Computed values

When a neutral antimony vacancy defect (8-fold site) in RbMg4Sb3 (R-3m) (32-atom supercell) is calculated with HSEsol (remark: doubtful), the net spin moment of the cell is 1 μB. When tellurium on the niobium site in ferroelectric LiNbO3 (R3c) (Te doping level: 12.5%) is calculated with AM05 (remark: doubtful), the net spin moment of the cell is 0.406 μB and the largest spin moment on one atom is 0.075 μB. When Al5As4Sb (Cm) is calculated with r2SCAN, the lattice constant a is 13.54 Å, the lattice constant b is 4.088 Å and the lattice constant c is 10.00 Å. We ran TM on the (100) CaPtH4 surface (Immm) (d_slab = 9.6 Å) and found that its ionization energy is 5.1 eV. When Sc6Ru4Ir (Imm2) is calculated with PBEsol, the volume is 17 Å³/atom. When the (001) La2Pd2Au3 surface (C2/m) (d_slab = 6.7 Å) is calculated with HSEsol, the calculated band gap is 0.0 eV. When the (001) TiV5W6 surface (Immm) (d_slab = 19.5 Å) is calculated with rMS-RPBEl, the density of states within about 0.2 eV of the Fermi level is 0.984 states/eV per atom. When a neutral oxygen vacancy defect (site 2 of 2) in BaSrW2O8 (I-4m2) (36-atom cell, chemical potentials of the pure elements) is calculated with rev-vdW-DF2 (remark: doubtful: it includes the strain energy of another functional's geometry), the defect formation energy is 5.2 eV. When lanthanum on the calcium site (next to 1 Ca, 12 Pt and 3 Sr) in SrCa3Pt8 (Cm) (substituted fraction x = 1/9) is calculated with PBEsol, the substitution energy is -0.5 eV. When the (11-20) TiNiAl2 surface (P3m1) (d_slab = 7.0 Å) is calculated with vdW-DF-cx (remark: doubtful: it includes the strain energy of another functional's geometry), the surface energy is 1.5 J/m2. When the (010) surface of K2BC3N3 (Fdd2) (6.6 Å film) is calculated with LDA, the calculated smallest direct gap is 2.488 eV. When a neutral calcium vacancy defect in Rb4CaBr6 (R-3c) (44-atom supercell) is calculated with r2SCAN, the net spin moment of the cell is 2 μB and the largest spin moment on one atom is 0.177 μB.